* RbZn2BO3Cl2 [R32]: DFT-PBEsol elastic modulus C13 19.00 GPa, elastic modulus C33 26.82 GPa, elastic modulus C44 7.36 GPa, νH 0.312
* intermetallic MgCo6Zn6 [C2/m, no. 12], rhodium on the cobalt site (site 1 of 2), 1-in-12 replacement: DFT-r2SCAN (remark: doubtful: it includes the strain energy of another functional's geometry) substitution energy E_sub -0.43 eV
* SbSeCl [R-3m, no. 166], tin on the antimony site, 1-in-8 replacement: HSE06+D3(BJ) theoretical HOMO-LUMO energy gap ΔEHL 0.000 eV
* ordered Ga0.25In0.75Sb0.25P0.5As0.25 [Cm, no. 8]: MACE-MPA-0+D3(BJ) (machine-learned potential) Hill shear modulus 23.91 GPa, polycrystalline Young's modulus (Hill) 63.40 GPa, highest phonon frequency at q = 0 for the cell used in the calculation 324.2 cm⁻¹, mixing energy relative to GaIn3P3As and GaIn3Sb3As in the Pm structure 21.55 meV per atom, νH 0.326, theoretical Vickers hardness (Hv, empirical model) 3.611 GPa
* intermetallic TiTa2NbMo4 [R-3m, no. 166]: DFT-PBEsol (remark: without LO-TO splitting) maximum zone-center phonon frequency (no LO-TO splitting) 265 cm⁻¹
* palladium rhodium selenide (PdRh2Se4) [Fd-3m, no. 227]: DFT-HSE06 electronic DOS in a window of about ±0.4 eV centered on the Fermi energy 0.394 states/eV per atom
* zirconium palladium antimonide (Zr3Pd4Sb4) [P1, no. 1], neutral missing zirconium atom (8-fold site), supercell of 33 atoms: DFT-r2SCAN mean outward relaxation of the nearest neighbours around the defect -0.032 Å, largest host-atom relaxation distance 0.144 Å
* intermetallic MgZrPdCu(110) surface [F-43m, no. 216], thickness t = 9.1 Å: DFT-PBEsol vacuum work function 3.72 eV
* Hg3STe2(100) surface [Cmc21, no. 36], thickness t = 6.7 Å: DFT-PBEsol VBM depth below vacuum 5.38 eV
* Pd10InHgSe2 [I4/mmm]: MS-B86bl (remark: doubtful: it includes the strain energy of another functional's geometry) mixing energy relative to Pd5InSe and Pd5HgSe in the P4/mmm structure -2.609 meV per atom
* intermetallic Au2SnBi2 [P21/m, no. 11]: DFT-r2SCAN length of lattice vector a 5.778 Å, b lattice parameter 4.319 Å, lattice parameter c 10.84 Å, mass density 11.43 g/cm3, average nearest-neighbor distance 2.786 Å, conventional unit cell angle β 91.00 degrees
* ordered Sn0.25Si0.75 [Pmmn, no. 59], neutral missing tin atom, 32-atom cell, Sn-rich growth conditions: DFT-PBEsol formation energy 3.01 eV